Calculated properties

We ran transition-state theory on optB88-vdW//r²SCAN+rVV10 on (cyclopentadienyl)trimethoxohafnium adsorbed on a full inhibitor layer of acetic acid (bound by AcOH + OH* → C2H3O2* + H2O; 3.4 per nm²), less one molecule per cell, on a-SiO₂ with an OH site density of 4.1 sites/nm² (1.45 nm² supercell) (remark: not checked against measurements; one patch of a glass that a learned potential made; the slab has a lower form; with estimated vibrations) and found that its Arrhenius activation energy of molecular desorption (250 °C) is 1.23 eV, its log10 of the rate constant of molecular desorption in s⁻¹ (150 °C) is 7.2, its log10 of the rate constant of molecular desorption in s⁻¹ (250 °C) is 10.0 and its log10 of the rate constant of molecular desorption in s⁻¹ (350 °C) is 11.9.